First-principles data

According to r²SCAN+D3(BJ), a sheet of ZrTeS4 (P2/m) (2 layers) (remark: doubtful) has a harmonic mean of the directional hole effective masses of 0.181 m_e.
According to LDA, a neutral Ag vacancy (site 1 of 2) in MgAg6Al (P4/mmm) (32-atom cell) has a density of states N(E) averaged over approximately EF ± 0.4 eV of 0.298 states/eV per atom.
According to HSE06, the neutral calcium vacancy (VCa) (site 2 of 2) in Ca2MnTaO6 (P2_1/m) (40-atom cell) has a calculated largest energy gap near the Fermi level of 0.517 eV, a calculated energy gap between occupied and unoccupied states of 0.000 eV, a net spin magnetic moment per cell of 14 μB and a max. atomic spin moment ms of 3.547 μB.
At the GGA-PBEsol level, a strontium atom occupying a barium lattice site (SrBa) in BaPtGa2 (R-3m) (1 in 8) shows a substitutional energy of 0.06 eV.
At the HSE06 level, the (11-20) surface of Ru2CoNi (P-6m2) (7.8 Å film) shows a calculated band gap Eg of 0.00 eV.
At the rev-vdW-DF2 level, a sheet of orthorhombic antimony(III) selenide (Pnma) (1 layer) shows an electron affinity of 4.60 eV. Experiment gives Sb2Se3 (Pnma) an electron affinity of 4.15 eV.
At the optB88-vdW level, Co10NiCu (P3m1) (remark: doubtful: it includes the strain energy of another functional's geometry) shows a ΔHf of 0.03 eV per atom.
According to HSE06, Sc4Au3Sn (10-10) (R-3m) (6.9 Å film) (remark: doubtful: it includes the strain energy of another functional's geometry) has a surface energy γ of 1.26 J/m^2.
According to MACE-MPA-0 (machine-learned potential), a selenium atom occupying an oxygen lattice site (SeO) in La2Sc4Ge3O2 (I4/mmm) (1 in 6) has a substitutional energy of 4.75 eV.
According to GFN1-xTB (tight binding), Zr3Se2 (Fmmm) (remark: doubtful: it relaxed to a cell whose proportions differ from the given one's by over 8%) has a density of states N(E) averaged over approximately EF ± 0.4 eV of 3.508 states/eV per atom.
According to r²SCAN, BaAgF6 (C2/m) has a density of states N(E) averaged over approximately EF ± 0.4 eV of 0.403 states/eV per atom.
According to TM, a neutral aluminum-on-magnesium antisite defect (AlMg) (14-fold site) in CaMg8Al4 (C2/m) (26-atom cell, from the pure elements) (remark: doubtful: it includes the strain energy of another functional's geometry) has an E_form of 0.25 eV.
At the PET-OMat-S (machine-learned potential) level, a neutral selenium-on-scandium antisite defect (SeSc) (site 2 of 3) in Sc5AsSe4 (Immm) (30-atom cell, from the pure elements) shows an E_form of 2.03 eV.
According to r²SCAN+SOC, a lithium atom occupying a palladium lattice site (LiPd) (14-fold site) in Mg2Pd5P2 (P4/mmm) (1 in 20) has a density of states N(E) averaged over approximately EF ± 0.4 eV of 0.231 states/eV per atom.
According to PBEsol+SOC, the neutral silicon vacancy (VSi) (site 1 of 2) in TiSi3O8 (C2) (24-atom cell) has a net spin magnetic moment per cell of 1.999 μB, a max. atomic spin moment ms of 0.666 μB and a maximum magnitude of the site-projected orbital moment of 0.003 μB.
At the r²SCAN level, a fluorine atom occupying a nitrogen lattice site (FN) (next to 3 Mo and 2 Zr) in ZrMoN2 (P-6m2) (1 in 16) shows a density of states N(E) averaged over approximately EF ± 0.4 eV of 0.404 states/eV per atom.
At the SevenNet-l3i5+D3(BJ) (machine-learned potential) level, a titanium atom occupying a rhodium lattice site (TiRh) in AcRhH6 (R-3m) (1 in 4) shows a substitutional energy of 0.62 eV.
According to HSE06, a neutral platinum-on-silicon antisite defect (PtSi) (site 2 of 3) in Ca2RuPt3Si4 (P-4m2) (30-atom cell) has a density of states N(E) averaged over approximately EF ± 0.4 eV of 0.312 states/eV per atom.
According to EAM (force field), NiAu4Cu5 (P4/mmm) has a G_Hill of 32.00 GPa, a VRH Young's modulus of 88.35 GPa, an elastic modulus C11 of 177.3 GPa, an elastic modulus C12 of 89.82 GPa, an elastic modulus C13 of 116.3 GPa and an elastic modulus C33 of 123.4 GPa.
According to r²SCAN+rVV10, Ni substituting for Si in chalcopyrite MgSiP2 (I-42d) (1 in 16) has a net spin magnetic moment per cell of 2 μB and a max. atomic spin moment ms of 0.819 μB.
At the r²SCAN+SOC level, Mg4CuIn (C2/c) shows a density of states N(E) averaged over approximately EF ± 0.4 eV of 0.353 states/eV per atom.
At the DD-RSH-CAM level, the neutral lithium vacancy (Vac_Li) (site 1 of 3) in Li3VOF5 (P1) (30-atom cell) (remark: doubtful) shows a calculated largest energy gap near the Fermi level of 5.457 eV.
According to r²SCAN+SOC, neutral nitrogen at an interstitial site (N_i) in Y3Sc3IrTe2 (P31m) (27-atom cell, from the pure elements) (remark: doubtful: it includes the strain energy of another functional's geometry) has an E_form of -2.79 eV.
According to GGA-PBEsol, La4NiPt5Mn2Si8 (Fmm2) has a cell volume per atom of 17.3 Å³/atom.
At the GGA-PBEsol level, a tin atom occupying an antimony lattice site (SnSb) in Ca4InSb (P4/mmm) (1 in 4) shows a density of states N(E) averaged over approximately EF ± 0.4 eV of 0.530 states/eV per atom.
At the GGA-PBEsol level, Ni4Au3 (I4/mmm) shows an elastic modulus C13 of 183.1 GPa, an elastic modulus C33 of 195.4 GPa, an elastic modulus C44 of 78.36 GPa, a max. atomic spin moment ms of 0.533 μB, a Poisson's ratio from the Hill-averaged bulk and shear moduli of 0.389 and a longitudinal sound speed in the polycrystalline material of 4.168 km s⁻¹.
At the GGA-PBEsol level, a silicon atom occupying a vanadium lattice site (Si_V) in D022 vanadium trialuminide (I4/mmm) (1 in 9) shows a substitutional energy of 2.88 eV.
At the r²SCAN level, Au4CuGa2 (Pbam) shows a unit-cell parameter a of 6.099 Å, a cell parameter along the b axis of 12.06 Å and a unit cell dimension c of 3.167 Å.
At the PBEsol+DMFT level, HfMnSi (Pnma) shows a max. long-lived d moment (PM state) of 1.503 μB and a maximum instantaneous local moment of a d shell of 2.391 μB.
At the r²SCAN level, monoclinic lutetium(III) oxide (100) (C2/m) (11.2 Å film) shows an electron affinity of 1.66 eV. In experiments on Lu2O3 (Ia-3), the electron affinity is 2 eV.
According to BEEF-vdW, TaW5Pt2 (P-4m2) has a ΔHf of -0.02 eV per atom.
At the GGA-PBEsol level, TiNiAl6 (C2/m) shows a Debye temperature from elastic wave velocities of 476.3 K.